| crystal | system | theory | remark | result |
|---|---|---|---|---|
| interstitial O atom in the vicinity of the a-HfO₂/a-InGaZn₄O₇ interface | 1.0 Å into the amorphous InGaZn4O7 from interface 2, bonded to 2 O at charge +2, bonded to 2 Hf + 1 Zn at charge -2, Fermi level at the VBM of amorphous InGaZn4O7, against O2 molecules | HISS | one site in one model; the defect moves or rebonds away from this site; not checked against measurements | ΔE_f, charge state 0 0.63 eV |
| c-C(CH₂O)CHCHCHCH/Ir(100) | - | r²SCAN+rVV10//rev-vdW-DF2 | the same calculation in rev-vdW-DF2 missed its lab check | formation energy taking H₂O(g), CH₄(g) and H₂(g) as reference states 4.49 eV |